PaKRbO4 (I4mm) / r²SCAN / minimum protactinium–oxygen bond distance d_min: 2.00 angstrom / minimum rubidium–oxygen bond distance d_min: 2.74 angstrom / minimum potassium–oxygen bond distance d_min: 2.80 angstrom
Al3Zn3Zr2 (Pmmm) / r²SCAN / minimum zinc–aluminum bond distance d_min: 2.85 angstrom / Zn–Zn nearest-neighbor distance: 2.85 angstrom / minimum zirconium–aluminum bond distance d_min: 2.85 angstrom
C8H12NO5PS2 (P21/m) / r²SCAN+rVV10 / minimum phosphorus–sulfur bond distance d_min: 1.92 angstrom
AuCa3O (Pm-3m) / r²SCAN / minimum calcium–oxygen bond distance d_min: 2.37 angstrom / minimum calcium–gold bond distance d_min: 3.35 angstrom